Relaxed structures from a DFT study of C on O's site next to Mg on Hf's site in HfZrO4 (Pc); polar orthorhombic phase, Hf and Zr in alternate (001) planes, at a 3-fold site of O

They can include metastable forms, forms that only their symmetry keeps from distorting, and reference structures, such as a clean host or a free molecule. Many lattices were held, and may come from another functional. Learned potentials proposed many of the starting structures, and made any amorphous part.

A supercell with the defect (1 C, 15 Hf, 1 Mg, 63 O and 16 Zr atoms, charge -2), relaxed in r2SCAN:
96
Lattice="10.5309 0 -0.0159 -0.0154 5.0511 10.1562 5.2654 -10.1022 -0.008" pbc="T T T"
Hf 5.438 -8.934 0.01
Hf 8.11 -6.221 0.031
Hf 5.467 -3.867 0.009
Hf 10.713 -3.883 -0.016
Hf 8.078 -1.158 0.038
O 12.005 -5.217 1.246
O 9.409 0.087 1.198
O 4.069 0.206 1.222
O 6.703 -5.259 1.293
O 4.074 -4.862 1.258
O 9.355 -4.852 1.259
O 1.465 -0.175 1.266
O 6.675 -0.165 1.257
O 11.202 -7.899 1.575
O 13.885 -7.256 1.726
O 11.231 -2.842 1.747
O 5.963 -7.935 1.825
O 3.326 -2.15 1.798
O 8.574 -2.19 1.838
O 8.634 -7.211 1.86
O 5.95 -2.911 1.86
Zr 5.068 -6.245 2.513
Zr 13.003 -3.82 2.532
Zr 5.117 -1.152 2.538
Zr 10.367 -1.165 2.523
Zr 2.511 1.18 2.527
Zr 10.512 -6.279 2.563
Zr 7.752 -3.897 2.557
Zr 7.525 1.311 2.697
O 6.424 -5.275 3.849
O 9.083 -5.016 3.823
O 11.698 -5.015 3.779
O 3.832 -4.851 3.811
O 6.523 -0.329 3.814
O 1.187 -0.146 3.817
O 3.809 0.132 3.761
O 9.092 0.214 3.801
C 11.86 -7.591 4.178
O 14.93 -7.302 4.3
O 9.763 -2.204 4.322
O 7.235 -7.896 4.381
O 10.377 -7.339 4.382
O 7.204 -2.944 4.421
O 12.415 -2.778 4.351
O 4.535 -2.201 4.369
Hf 8.03 -1.155 5.041
Hf 10.671 1.166 5.046
Hf 7.981 -6.176 5.14
Hf 13.29 -6.189 5.053
Hf 5.413 -3.86 5.08
Hf 10.659 -3.837 5.085
Hf 2.812 -1.132 5.073
Mg 5.436 0.944 5.232
O 11.913 -5.24 6.316
O 9.28 -4.851 6.325
O 14.585 -4.839 6.343
O 11.91 -0.192 6.315
O 9.301 0.194 6.314
O 6.663 -5.236 6.358
O 6.689 -0.249 6.387
O 3.995 0.167 6.361
O 5.938 -2.893 6.915
O 11.202 -2.884 6.881
O 3.318 -2.179 6.882
O 8.586 -2.172 6.872
O 0.677 2.187 6.854
O 3.314 2.88 6.867
O 8.558 2.891 6.866
O 5.92 2.097 7.127
Zr 10.367 -6.277 7.593
Zr 15.598 -6.243 7.617
Zr 13.004 -3.87 7.583
Zr 7.727 -3.832 7.631
Zr 5.097 -1.155 7.61
Zr 10.345 -1.176 7.601
Zr 2.474 1.156 7.591
Zr 7.693 1.184 7.619
O 11.766 -5.284 8.864
O 6.461 -5.235 8.896
O 9.101 -4.891 8.86
O 14.363 -4.864 8.878
O 6.49 -0.213 8.939
O 11.743 -0.188 8.874
O 3.846 0.189 8.905
O 9.117 0.175 8.887
O 12.431 -2.858 9.352
O 4.544 -2.197 9.429
O 9.775 -2.215 9.384
O 1.903 2.199 9.408
O 9.789 2.841 9.408
O 7.192 -2.869 9.477
O 7.212 2.155 9.539
O 4.544 2.873 9.485
Hf 10.699 -3.915 10.069
Hf 13.337 -1.203 10.134
Hf 2.792 3.877 10.15

A supercell with the defect (1 C, 15 Hf, 1 Mg, 63 O and 16 Zr atoms, charge -2), relaxed in HSE06:
96
Lattice="10.5309 0 -0.0159 -0.0154 5.0511 10.1562 5.2654 -10.1022 -0.008" pbc="T T T"
Hf 5.438 -8.929 0.018
Hf 13.352 -6.263 -0.011
Hf 8.108 -6.225 0.043
Hf 5.464 -3.859 0.027
Hf 10.712 -3.877 -0.008
Hf 2.808 -1.182 0.004
Hf 8.076 -1.163 0.049
O 12.019 -5.206 1.249
O 9.429 0.065 1.195
O 4.084 0.191 1.229
O 6.72 -5.247 1.307
O 4.09 -4.88 1.267
O 9.369 -4.862 1.263
O 1.481 -0.162 1.271
O 6.686 -0.158 1.265
O 11.22 -7.885 1.564
O 13.901 -7.273 1.713
O 11.244 -2.824 1.731
O 5.973 -7.919 1.808
O 8.648 -7.231 1.84
O 3.341 -2.174 1.78
O 8.585 -2.207 1.826
O 5.961 -2.895 1.852
Zr 5.067 -6.251 2.525
Zr 12.998 -3.819 2.545
Zr 10.364 -1.171 2.532
Zr 2.506 1.183 2.534
Zr 10.514 -6.278 2.562
Zr 7.749 -3.894 2.571
Zr 5.113 -1.152 2.553
Zr 7.527 1.313 2.698
O 9.053 -5.043 3.822
O 11.663 -4.99 3.77
O 3.806 -4.866 3.818
O 6.505 -0.311 3.825
O 1.163 -0.13 3.818
O 3.777 0.107 3.751
O 9.075 0.2 3.803
O 6.399 -5.259 3.86
C 11.867 -7.575 4.152
O 10.401 -7.36 4.346
O 14.924 -7.314 4.285
O 12.403 -2.76 4.329
O 9.747 -2.219 4.306
O 7.229 -7.881 4.358
O 7.19 -2.932 4.408
O 4.524 -2.212 4.353
Hf 8.022 -1.155 5.049
Hf 13.291 -6.204 5.068
Hf 5.405 -3.851 5.095
Hf 10.655 -3.829 5.096
Hf 2.809 -1.137 5.084
Hf 10.664 1.169 5.055
Hf 7.959 -6.175 5.154
Mg 5.457 0.965 5.266
O 11.925 -5.225 6.317
O 9.288 -4.863 6.328
O 11.921 -0.178 6.321
O 9.313 0.183 6.321
O 6.67 -5.218 6.372
O 14.597 -4.848 6.357
O 6.705 -0.24 6.409
O 4.005 0.155 6.369
O 0.691 2.208 6.836
O 3.328 2.864 6.849
O 5.95 -2.873 6.905
O 11.217 -2.865 6.866
O 3.33 -2.197 6.867
O 8.6 -2.188 6.858
O 8.575 2.874 6.854
O 5.945 2.126 7.106
Zr 10.361 -6.276 7.599
Zr 15.597 -6.245 7.629
Zr 13.003 -3.869 7.591
Zr 7.726 -3.825 7.641
Zr 5.092 -1.156 7.622
Zr 10.342 -1.179 7.61
Zr 2.472 1.157 7.599
Zr 7.691 1.19 7.637
O 11.748 -5.27 8.865
O 6.445 -5.221 8.901
O 9.084 -4.9 8.863
O 14.345 -4.879 8.88
O 6.467 -0.195 8.948
O 11.725 -0.174 8.873
O 3.825 0.175 8.908
O 9.1 0.159 8.891
O 12.424 -2.847 9.336
O 4.534 -2.21 9.413
O 9.767 -2.227 9.369
O 1.894 2.212 9.387
O 9.78 2.827 9.392
O 7.182 -2.854 9.459
O 7.201 2.166 9.527
O 4.535 2.859 9.462
Hf 10.696 -3.911 10.08

A supercell with the defect (1 C, 15 Hf, 1 Mg, 63 O and 16 Zr atoms, charge -2), relaxed in PBEsol:
96
Lattice="10.5309 0 -0.0159 -0.0154 5.0511 10.1562 5.2654 -10.1022 -0.008" pbc="T T T"
Hf 5.44 -8.937 0.009
Hf 8.109 -6.222 0.03
Hf 5.468 -3.866 0.008
Hf 8.079 -1.157 0.039
O 12.002 -5.218 1.25
O 9.416 0.08 1.2
O 4.069 0.205 1.23
O 6.701 -5.258 1.3
O 4.072 -4.861 1.264
O 9.354 -4.851 1.264
O 1.467 -0.175 1.274
O 6.677 -0.159 1.266
O 11.201 -7.899 1.58
O 13.889 -7.255 1.726
O 11.236 -2.841 1.743
O 5.966 -7.932 1.821
O 3.331 -2.154 1.798
O 8.581 -2.194 1.836
O 8.636 -7.213 1.857
O 5.955 -2.905 1.856
Zr 5.065 -6.243 2.51
Zr 13 -3.823 2.528
Zr 10.369 -1.167 2.522
Zr 5.116 -1.149 2.535
Zr 2.508 1.181 2.527
Zr 10.508 -6.27 2.553
Zr 7.748 -3.896 2.555
Zr 7.519 1.323 2.706
O 9.081 -5.014 3.824
O 11.702 -5.023 3.782
O 3.834 -4.847 3.813
O 6.526 -0.329 3.814
O 1.189 -0.15 3.821
O 3.807 0.133 3.764
O 9.094 0.214 3.801
O 6.421 -5.276 3.853
C 11.839 -7.582 4.17
O 14.926 -7.303 4.292
O 12.415 -2.784 4.344
O 9.765 -2.204 4.318
O 7.234 -7.898 4.375
O 10.385 -7.323 4.379
O 7.205 -2.947 4.415
O 4.537 -2.195 4.365
Hf 13.297 -6.19 5.049
Hf 8.035 -1.154 5.038
Hf 10.672 1.164 5.044
Hf 7.976 -6.174 5.142
Hf 5.413 -3.858 5.078
Hf 10.659 -3.842 5.084
Hf 2.81 -1.136 5.072
Mg 5.432 0.939 5.231
O 11.911 -5.243 6.321
O 9.276 -4.852 6.333
O 14.583 -4.84 6.349
O 11.908 -0.193 6.322
O 9.3 0.192 6.319
O 6.659 -5.235 6.366
O 6.69 -0.255 6.398
O 3.99 0.163 6.373
O 5.94 -2.892 6.914
O 11.206 -2.883 6.878
O 3.321 -2.187 6.879
O 8.59 -2.177 6.869
O 0.681 2.189 6.851
O 3.316 2.875 6.865
O 8.564 2.885 6.858
O 5.925 2.104 7.127
Zr 10.36 -6.274 7.594
Zr 15.592 -6.243 7.614
Zr 13 -3.875 7.581
Zr 7.723 -3.834 7.629
Zr 5.094 -1.158 7.612
Zr 10.339 -1.178 7.6
Zr 2.469 1.154 7.592
Zr 7.689 1.183 7.618
O 11.765 -5.288 8.868
O 6.46 -5.239 8.899
O 9.1 -4.89 8.864
O 14.361 -4.865 8.879
O 6.487 -0.215 8.943
O 11.741 -0.19 8.875
O 3.845 0.188 8.91
O 9.114 0.174 8.888
O 12.432 -2.862 9.35
O 4.545 -2.197 9.425
O 9.777 -2.213 9.382
O 1.905 2.193 9.404
O 9.789 2.841 9.4
O 7.193 -2.872 9.47
O 7.215 2.151 9.534
O 4.544 2.875 9.479
Hf 10.701 -3.917 10.068
Hf 13.338 -1.205 10.133
Hf 10.697 1.168 10.135
Hf 2.792 3.875 10.15

A supercell with the defect (1 C, 15 Hf, 1 Mg, 63 O and 16 Zr atoms, charge -2), relaxed in RPBE:
96
Lattice="10.5309 0 -0.0159 -0.0154 5.0511 10.1562 5.2654 -10.1022 -0.008" pbc="T T T"
Hf 5.438 -8.938 0.001
Hf 8.113 -6.223 0.021
Hf 5.471 -3.871 -0.006
Hf 8.08 -1.155 0.03
O 11.989 -5.228 1.246
O 9.385 0.111 1.204
O 4.054 0.222 1.22
O 6.687 -5.272 1.285
O 4.058 -4.845 1.254
O 9.342 -4.844 1.259
O 1.448 -0.188 1.263
O 6.662 -0.169 1.257
O 11.19 -7.902 1.577
O 5.957 -7.947 1.847
O 13.871 -7.242 1.752
O 11.221 -2.851 1.769
O 3.314 -2.132 1.825
O 8.625 -7.197 1.891
O 5.942 -2.922 1.877
O 8.567 -2.18 1.857
Zr 5.067 -6.243 2.499
Zr 7.751 -3.905 2.543
Zr 13.005 -3.824 2.518
Zr 5.117 -1.15 2.521
Zr 10.361 -1.155 2.51
Zr 2.514 1.176 2.519
Zr 10.511 -6.284 2.565
Zr 7.503 1.32 2.707
O 6.444 -5.297 3.836
O 9.105 -4.988 3.817
O 11.723 -5.037 3.777
O 3.85 -4.836 3.801
O 6.534 -0.343 3.8
O 1.206 -0.166 3.808
O 3.84 0.163 3.764
O 9.098 0.236 3.793
C 11.823 -7.598 4.187
O 14.94 -7.287 4.312
O 9.791 -2.175 4.339
O 10.349 -7.303 4.427
O 7.228 -2.966 4.432
O 12.439 -2.807 4.373
O 4.559 -2.178 4.385
O 1.986 2.179 4.409
Hf 13.287 -6.188 5.036
Hf 8.036 -1.157 5.032
Hf 10.676 1.164 5.035
Hf 8.002 -6.185 5.125
Hf 5.42 -3.866 5.066
Hf 10.662 -3.84 5.075
Hf 2.817 -1.13 5.061
Mg 5.416 0.922 5.194
O 6.654 -5.258 6.347
O 11.9 -5.256 6.315
O 9.27 -4.842 6.324
O 14.572 -4.835 6.334
O 11.897 -0.21 6.313
O 9.287 0.204 6.31
O 6.672 -0.258 6.373
O 3.982 0.18 6.36
O 5.926 -2.909 6.933
O 11.19 -2.9 6.903
O 3.309 -2.168 6.901
O 8.575 -2.163 6.891
O 0.665 2.169 6.876
O 3.303 2.888 6.892
O 8.544 2.894 6.873
O 5.905 2.078 7.151
Zr 10.368 -6.28 7.584
Zr 15.594 -6.244 7.603
Zr 13.002 -3.875 7.569
Zr 7.723 -3.843 7.616
Zr 5.095 -1.154 7.6
Zr 10.342 -1.173 7.591
Zr 2.47 1.15 7.584
Zr 7.691 1.176 7.604
O 9.113 -4.88 8.849
O 6.472 -5.254 8.884
O 11.782 -5.305 8.856
O 14.377 -4.849 8.867
O 6.506 -0.236 8.925
O 11.754 -0.205 8.868
O 3.859 0.203 8.898
O 9.128 0.19 8.877
O 12.452 -2.88 9.362
O 4.564 -2.175 9.449
O 9.794 -2.196 9.396
O 1.923 2.175 9.427
O 9.807 2.862 9.419
O 7.213 -2.895 9.492
O 4.564 2.896 9.508
O 7.235 2.132 9.552
Hf 10.703 -3.92 10.051
Hf 13.336 -1.202 10.127
Hf 10.697 1.166 10.134
Hf 2.791 3.879 10.14
